DFT results

[hybrid DFT (HSE06)] NiV3Nb2 (R-3m) (remark: without LO-TO splitting): highest zone-center phonon = 348 cm-1
[r2SCAN0] MgP2O6 (P-31m), on the lattice of MgAs2O6: calculated band gap = 7.06 eV
[SevenNet-0 (machine-learned potential)] AlCuNb4 (I422): elastic constant C44 = 24.60 GPa, Poisson's ratio (Hill average) = 0.430, longitudinal speed of sound in a polycrystal = 5.147 km/s, transverse speed of sound in a polycrystal = 1.805 km/s, elastic Debye temperature = 238.8 K
[DFT-PBEsol] GaIn2P2As (C2): volume = 24.3 Å³/atom
[PET-MAD-S 1.6 (machine-learned potential)] In3Ga3Sb2As4 (Cm): volume = 27.5 Å³/atom
[HSE06+D3] ZrHfS3Se (Pm), ε_[001] = -2%, uniaxial: lowest optical phonon at the zone centre (negative if imaginary) = 65.39 cm⁻¹
[DFT (r2SCAN)] HgPb2CdSTe3 (Pm): hole mass (harmonic mean over directions) = 0.408 m_e, highest zone-centre vibration of the computed cell = 261.9 cm⁻¹
[hybrid DFT (HSE06)] CdAu2SiS4 (I-42m): calculated band gap = 1.18 eV
[DFT (r2SCAN)] In4Sb3Bi (P-43m): volume = 36.1 Å³/atom
[SCAN0] BiIn (F-43m) (remark: doubtful: the k-mesh, or the interpolation on it, may be too coarse): calculated band gap = 0.48 eV
[rVV10] GeSe2 (P6_3mc) (remark: doubtful: it relaxed to a cell whose proportions differ from the given one's by over 8%; without LO-TO splitting): highest zone-center phonon = 248 cm-1
[DFT-PBEsol] Rb2LiAlF6 (P-3m1), -3% biaxial strain in the (11-20) plane, other dimensions held (remark: without LO-TO splitting): highest zone-center phonon = 730 cm-1
[SCAN+rVV10] InCuGeTe3Se (P1) (remark: doubtful: it includes the strain energy of another functional's geometry): formation energy = -0.21 eV/atom
[vdW-DF2] Zn4Cu2Ag (I4/mmm): volume = 16.5 Å³/atom
[MACE-MPA-0 (machine-learned potential)] ReTi2Hf (Immm): volume = 17.3 Å³/atom
[DFT (r2SCAN)] AlB2-type TiB2 (P6/mmm), -2.25% [11-20] uniaxial strain, lateral dimensions fixed: density of states within about 0.2 eV of the Fermi level = 0.128 states/eV per atom, energy relative to the unstrained cell = 9.547 meV/atom, uniaxial stress, positive in tension = -16.31 GPa
[DFT (r2SCAN)] Al2GaScN4 (Cmmm), pressure: 12 GPa: lattice constant a = 5.867 Å, lattice constant b = 8.307 Å, lattice constant c = 2.958 Å, density = 5.176 g/cm³, mean distance to the nearest neighbour = 2.058 Å, shortest distance from Ga to its first shell of neighbours = 2.033 Å
[DFT (r2SCAN)] ordered SrS0.25Se0.75 (Cmmm), keeping the Ba4SSe3 lattice: static dielectric constant = 18.8
[evGW0@r2SCAN] Cd2OS (Cm): calculated band gap = 1.09 eV
[vdW-DF-cx] AuTaTi2 (Ama2) (remark: doubtful: the average over energy may be far from the value at the Fermi level itself, and can even change the other way): density of states within about 0.2 eV of the Fermi level = 0.709 states/eV per atom
[DFT (r2SCAN)] ordered HgSe0.75Te0.25 (R3m), keeping the Cd4Se3Te lattice: lowest optical phonon at the zone centre (negative if imaginary) = 14.22 cm⁻¹
[DFT (r2SCAN)] ordered ZnS0.5Se0.5 (R3m): volume = 21.1 Å³/atom
[DFT (r2SCAN)] SrBe2As2 (P-3m1): electron effective mass = 0.38 m_e
[PET-OMat-S (machine-learned potential)] In2MgSr3 (P4/mmm): bulk modulus = 26 GPa
[optB88-vdW] BiCuSe2 (R3m): lowest optical phonon at the zone centre (negative if imaginary) = 43.38 cm⁻¹
[DFT-PBEsol] Zr3HfC2N2 (Cmmm): bulk modulus = 258 GPa
[DFT-PBEsol] L11 PdPt: resistivity from phonons at 300 K (in the basal plane) = 7.868 μΩ cm, resistivity from phonons at 300 K (along c) = 8.508 μΩ cm, electron-phonon coupling constant λ = 0.380, electrons' mean free path at 300 K = 6.960 nm
[HSE12] ordered W0.25Mo0.75C (P-6m2): calculated band gap = 0.00 eV
[PET-OMat-S (machine-learned potential)] Mg3CaSe4 (Cm): volume = 29.0 Å³/atom
[hybrid DFT (HSE06)] stannite ZnCu2GeSe4: calculated band gap = 0.88 eV [lab value: ZnCu2GeSe4 (tetragonal): band gap 1.63 eV]
[DFT (r2SCAN)] Li2CaMg3Au6 (Cmmm): formation energy = -0.58 eV/atom
[vdW-DF-cx] RhPdCuAl (F-43m), +3% biaxial strain in the (111) plane: density of states within about 0.2 eV of the Fermi level = 0.277 states/eV per atom, mean Fermi velocity = 6.286 10⁵ m/s, energy relative to the unstrained cell = 26.06 meV/atom, mean in-plane stress, positive in tension = 10.08 GPa